DFT results

MoSe₂(0001) (P6₃/mmc) on a BaAgP(0001) (P6₃/mmc) substrate; r²SCAN+rVV10 with HSE06 band edges; VBM of MoSe₂ relative to BaAgP -1.23 eV; CBM of MoSe₂ relative to BaAgP -0.562 eV
Ba₃V₂O₈(0001) (R3̄m) on a TlAgTe(001) (Pnma) substrate; r²SCAN+rVV10 with HSE06 band edges; VBM of Ba₃V₂O₈ relative to TlAgTe -2.81 eV; CBM of Ba₃V₂O₈ relative to TlAgTe 1.65 eV
PdS₂(001) (Pbca) on a MoSe₂(0001) (P6₃/mmc) substrate, fit 2; r²SCAN+rVV10 with HSE06 band edges; VBM of PdS₂ relative to MoSe₂ -0.0156 eV; CBM of PdS₂ relative to MoSe₂ -0.511 eV
Pca21 HfO2(110) on Fm-3m Cs2PbCl6(110); r²SCAN+rVV10 with HSE06 band edges; VBM of HfO₂ relative to Cs₂PbCl₆ 0.383 eV; CBM of HfO₂ relative to Cs₂PbCl₆ 4.00 eV
Ba₂TiSi₂O₈(110) (P4bm) on an YCuS₂(100) (Pnma) substrate; r²SCAN+rVV10 with HSE06 band edges; VBM of Ba₂TiSi₂O₈ relative to YCuS₂ -2.60 eV; CBM of Ba₂TiSi₂O₈ relative to YCuS₂ 0.611 eV
Ca₂Sn(100) (Pnma) on a SnO₂(100) (P4₂/mnm) substrate; r²SCAN+rVV10 with HSE06 band edges; VBM of Ca₂Sn relative to SnO₂ 3.85 eV; CBM of Ca₂Sn relative to SnO₂ 1.38 eV
ZnGa₂Se₄(001) (I4̄) on a BaO(100) (Fm3̄m) substrate, fit 2; r²SCAN+rVV10 with HSE06 band edges; VBM of ZnGa₂Se₄ relative to BaO 0.781 eV; CBM of ZnGa₂Se₄ relative to BaO -0.0180 eV
OsSi(110) (P2₁3) on a HfSe₃(001) (P2₁/m) substrate; r²SCAN+rVV10 with HSE06 band edges; VBM of OsSi relative to HfSe₃ 0.329 eV; CBM of OsSi relative to HfSe₃ 0.296 eV
HfSe₂(0001) (P3̄m1) on a BaTiF₆(112̄0) (R3̄m) substrate; r²SCAN+rVV10 with HSE06 band edges; VBM of HfSe₂ relative to BaTiF₆ 4.90 eV; CBM of HfSe₂ relative to BaTiF₆ -0.743 eV
PtO₂(100) (Pnnm) on an AlAs(110) (F4̄3m) substrate; r²SCAN+rVV10 with HSE06 band edges; VBM of PtO₂ relative to AlAs 0.0724 eV; CBM of PtO₂ relative to AlAs 0.206 eV
Si₃Ge(112) (P4̄m2) [diamond structure (110)] on a HfO₂(010) (Pbca) substrate; r²SCAN+rVV10 with HSE06 band edges; VBM of Si₃Ge relative to HfO₂ 5.01 eV; CBM of Si₃Ge relative to HfO₂ -0.171 eV
As₂Te₃(100) (C2/m) on a Ba₂ZrO₄(001) (I4/mmm) substrate; r²SCAN+rVV10 with HSE06 band edges; VBM of As₂Te₃ relative to Ba₂ZrO₄ 1.55 eV; CBM of As₂Te₃ relative to Ba₂ZrO₄ -2.40 eV
CaGeN₂(001) (I4̄2d) on a Cs₂S(100) (Pnma) substrate; r²SCAN+rVV10 with HSE06 band edges; VBM of CaGeN₂ relative to Cs₂S 0.254 eV; CBM of CaGeN₂ relative to Cs₂S 1.05 eV
MoTe₂(0001) (P6₃/mmc) on a RuTe₂(110) (Pa3̄) substrate, fit 2; r²SCAN+rVV10 with HSE06 band edges; VBM of MoTe₂ relative to RuTe₂ -0.0274 eV; CBM of MoTe₂ relative to RuTe₂ 0.480 eV
4H SiC(11-20) on P21 HfZrO4(001) [ferroelectric hafnia (100)]; r²SCAN+rVV10 with HSE06 band edges; VBM of SiC relative to HfZrO₄ 2.92 eV; CBM of SiC relative to HfZrO₄ 0.340 eV
R-3 MgTiO3(01-12) on F-43m GaP(110); r²SCAN+rVV10 with HSE06 band edges; VBM of MgTiO₃ relative to GaP -2.90 eV; CBM of MgTiO₃ relative to GaP 0.151 eV
P63/mmc GaSe(0001) on P41212 TeO2(101), fit 2; r²SCAN+rVV10 with HSE06 band edges; VBM of GaSe relative to TeO₂ 1.59 eV; CBM of GaSe relative to TeO₂ -0.745 eV
SrHCl(001) (P4/nmm) on a Na₃P(0001) (P6₃/mmc) substrate; r²SCAN+rVV10 with HSE06 band edges; VBM of SrHCl relative to Na₃P -3.36 eV; CBM of SrHCl relative to Na₃P 0.520 eV
Cu₂HgSiS₄(110) (Pmn2₁) on a SnO₂(100) (P4₂/mnm) substrate; r²SCAN+rVV10 with HSE06 band edges; VBM of Cu₂HgSiS₄ relative to SnO₂ 2.65 eV; CBM of Cu₂HgSiS₄ relative to SnO₂ 1.43 eV
SrO(100) (Fm3̄m) on a ZrO₂(001) (P4₂/nmc) substrate; r²SCAN+rVV10 with HSE06 band edges; VBM of SrO relative to ZrO₂ 2.10 eV; CBM of SrO relative to ZrO₂ 1.18 eV
SrCO₃(001) (Pnma) on a Ba₂PbO₄(112) (I4/mmm) substrate; r²SCAN+rVV10 with HSE06 band edges; VBM of SrCO₃ relative to Ba₂PbO₄ -0.916 eV; CBM of SrCO₃ relative to Ba₂PbO₄ 3.08 eV
ZrSe₂(0001) (P3̄m1) on a Si(111) (Fd3̄m) substrate; r²SCAN+rVV10 with HSE06 band edges; VBM of ZrSe₂ relative to Si 0.278 eV; CBM of ZrSe₂ relative to Si 0.00804 eV
Ge₂Sb₂Te₅(0001) (P3̄m1) on a GaSb(111)A (F4̄3m) substrate; r²SCAN+rVV10 with HSE06 band edges; VBM of Ge₂Sb₂Te₅ relative to GaSb -0.380 eV; CBM of Ge₂Sb₂Te₅ relative to GaSb -0.661 eV
Ga₂O₃(100) (C2/m) on a CdSnP₂(100) (I4̄2d) substrate; r²SCAN+rVV10 with HSE06 band edges; VBM of Ga₂O₃ relative to CdSnP₂ -2.07 eV; CBM of Ga₂O₃ relative to CdSnP₂ 0.898 eV